DFT results

Q: What does DFT (LDA) give for Ba substituting for K (site 3 of 3) in K2SO3 (P-3m1) (1 in 12)?
A: The total spin magnetic moment of the cell is 1 μB and the largest on-site spin moment is 0.080 μB.

Task: estimate the hybrid DFT (HSE06) result for a neutral B interstitial in Cr4BiSe8 (R-3m) (26-atom cell).
Answer: total spin magnetic moment of the cell 23.24 μB and largest on-site spin moment 3.299 μB

Task: estimate the DD-RSH-CAM result for the point defect Ag_In in monoclinic InNbO4 (P2/c, no. 13) (25% Ag) (remark: doubtful: the cells may be in different spin or electronic states, so their differences needn't come from the stated change).
Answer: total spin magnetic moment of the cell 2 μB

Q: What does DFT (r2SCAN) give for the neutral point defect Co_Se (site 3 of 6) in a sheet of PdCo2Ta4Se12 (38-atom cell)?
A: The total spin magnetic moment of the cell is 1 μB and the largest on-site spin moment is 1.542 μB.

Task: estimate the DFT (PBEsol) result for N substituting for O in Ba2ScBiO6 (R-3) (1 in 18).
Answer: total spin magnetic moment of the cell 1 μB and largest on-site spin moment 0.674 μB

Task: estimate the BEEF-vdW result for the neutral point defect V_K in monoclinic Rb3KAg2P2 (Pm, no. 6) (32-atom cell).
Answer: total spin magnetic moment of the cell 1 μB and largest on-site spin moment 0.070 μB

Q: What does LDA+U give for the neutral point defect U_Mn in cubic Ba2UMnO6 (Fm-3m, no. 225) (40-atom cell)?
A: The total spin magnetic moment of the cell is 19 μB and the largest on-site spin moment is 4.512 μB.

Q: What does r2SCAN+rVV10 give for the neutral point defect V_Cl in orthorhombic Y3O4Cl (Cmcm, no. 63) (32-atom cell)?
A: The total spin magnetic moment of the cell is 1 μB and the largest on-site spin moment is 0.018 μB.

Task: estimate the r2SCAN+rVV10 result for the point defect Cu_Mn in βII-Li2MnSiO4 (1 in 4) (remark: doubtful: the moment doesn't fit the electron count, so bands are partly filled on this k-mesh).
Answer: total spin magnetic moment of the cell 15.79 μB and largest on-site spin moment 4.219 μB

Task: estimate the DFT (PBEsol) result for Ir substituting for W in Ba3W2O9 (R-3c) (1 in 4).
Answer: total spin magnetic moment of the cell 3 μB

Q: What does DFT (PBEsol) give for a neutral Na interstitial in Na3InCl6 (R-3) (30-atom cell)?
A: The total spin magnetic moment of the cell is 0.982 μB and the largest on-site spin moment is 0.388 μB.

Q: What does HSE06+D3(BJ) give for the point defect P_Se (site 3 of 4) in triclinic Ga8Te3Se4S (P1, no. 1) (1 in 8) (remark: doubtful)?
A: The total spin magnetic moment of the cell is 0.500 μB and the largest on-site spin moment is 0.124 μB.

Q: What does DFT (LDA) give for the neutral point defect Mg_Ta (site 2 of 2) in monoclinic MgZrTa2O8 (P2, no. 3) (24-atom cell) (remark: doubtful: the moment doesn't fit the electron count, so bands are partly filled on this k-mesh)?
A: The total spin magnetic moment of the cell is 1.855 μB and the largest on-site spin moment is 0.522 μB.

Q: What does DFT (PBEsol) give for the point defect Zn_Ga in monoclinic CrGaF4 (C2/c, no. 15) (1 in 6)?
A: The total spin magnetic moment of the cell is 19 μB and the largest on-site spin moment is 2.696 μB.

Q: What does DFT (r2SCAN) give for a neutral O vacancy (site 2 of 2) in ScCrO3 (Pnma) (40-atom cell) (remark: not the ground state)?
A: The total spin magnetic moment of the cell is 24 μB and the largest on-site spin moment is 2.583 μB.

Q: What does DFT (r2SCAN) give for the point defect Zn_As in rhombohedral KNa2AsI6 (R3, no. 146) (1 in 4)?
A: The total spin magnetic moment of the cell is 1 μB and the largest on-site spin moment is 0.098 μB.

Q: What does DFT (r2SCAN) give for the neutral point defect V_Cd (site 3 of 4) in rhombohedral Mg2Cd4ZnSe7 (R3m, no. 160) (42-atom cell) (remark: doubtful: the moment doesn't fit the electron count, so bands are partly filled on this k-mesh)?
A: The total spin magnetic moment of the cell is 1.749 μB and the largest on-site spin moment is 0.408 μB.

Task: estimate the DFT (PBEsol) result for the point defect Cl_S (site 1 of 2) in triclinic InPS2Se2 (P1, no. 1) (1 in 12).
Answer: total spin magnetic moment of the cell 1 μB and largest on-site spin moment 0.207 μB

Q: What does DFT (LDA) give for the neutral point defect Zr_Sn (site 1 of 4) in hexagonal ZrMn6AlSn5 (P-6m2, no. 187) (39-atom cell) (remark: doubtful)?
A: The total spin magnetic moment of the cell is 34.02 μB.

Q: What does vdW-DF-cx give for the point defect La_Ba (site 2 of 4) in monoclinic Ba5CrN5 (C2/m, no. 12) (1 in 20) (remark: doubtful: the moment doesn't fit the electron count, so bands are partly filled on this k-mesh)?
A: The total spin magnetic moment of the cell is 0.776 μB and the largest on-site spin moment is 0.063 μB.

Task: estimate the DFT (r2SCAN) result for the neutral point defect V_Mg (site 1 of 3) in monoclinic Mg3Cd3S4Te2 (Pm, no. 6) (24-atom cell) (remark: doubtful: the moment doesn't fit the electron count, so bands are partly filled on this k-mesh).
Answer: total spin magnetic moment of the cell 1.25 μB and largest on-site spin moment 0.289 μB

Q: What does DFT (r2SCAN) give for the neutral point defect V_Zr in vacancy-ordered double perovskite Cs2ZrCl6 (36-atom cell)?
A: The total spin magnetic moment of the cell is 2 μB and the largest on-site spin moment is 0.396 μB.

Q: What does TASK give for the point defect Mg_Si in monoclinic Sr2SiO4 (1 in 4)?
A: The total spin magnetic moment of the cell is 1.998 μB and the largest on-site spin moment is 0.587 μB.

Task: estimate the hybrid DFT (HSE06) result for N substituting for S (next to 4 Cd) in Cd4ZnS5 (I-4) (6.67% N) (remark: doubtful).
Answer: total spin magnetic moment of the cell 0.251 μB and largest on-site spin moment 0.109 μB

Q: What does DFT (PBEsol) give for the neutral point defect V_Zn in monoclinic Cu2ZnSnO4 (C2/m, no. 12) (32-atom cell)?
A: The total spin magnetic moment of the cell is 2 μB and the largest on-site spin moment is 0.194 μB.

Q: What does DD-r2SCANH give for the point defect Dy_Lu in scheelite-type LuVO4 (1 in 4)?
A: The total spin magnetic moment of the cell is 5 μB and the largest on-site spin moment is 4.887 μB.

Q: What does r2SCAN+D3(BJ)-ATM give for the neutral point defect Rb_i in tetragonal Rb3PtH5 (P4/mbm, no. 127) (36-atom cell) (remark: doubtful: the moment doesn't fit the electron count, so bands are partly filled on this k-mesh)?
A: The total spin magnetic moment of the cell is 0.527 μB and the largest on-site spin moment is 0.023 μB.

Q: What does vdW-DF2 give for the neutral point defect Pb_In in a sheet of In2PbF4 (28-atom cell) (remark: doubtful)?
A: The total spin magnetic moment of the cell is 0.333 μB and the largest on-site spin moment is 0.065 μB.

Q: What does r2SCAN+rVV10 give for the neutral point defect V_Mn (site 2 of 2) in tetragonal Na2MnSiSe4 (P-4, no. 81) (32-atom cell)?
A: The total spin magnetic moment of the cell is 5 μB and the largest on-site spin moment is 4.472 μB.

Q: What does DFT (PBEsol) give for the point defect Al_Nb in monoclinic KNbO3 (Pm, no. 6) (1 in 8) (remark: doubtful: the moment doesn't fit the electron count, so bands are partly filled on this k-mesh)?
A: The total spin magnetic moment of the cell is 1.842 μB and the largest on-site spin moment is 0.399 μB.

Q: What does HSE12 give for a neutral O vacancy (next to 2 Co and 1 Ni) in Co3NiO8 (R-3m) (24-atom cell)?
A: The total spin magnetic moment of the cell is 6 μB and the largest on-site spin moment is 1.146 μB.

Task: estimate the r2SCAN+rVV10 result for the neutral point defect Mn_S in trigonal BaMnS2O8 (P321, no. 150) (36-atom cell).
Answer: total spin magnetic moment of the cell 16 μB and largest on-site spin moment 4.076 μB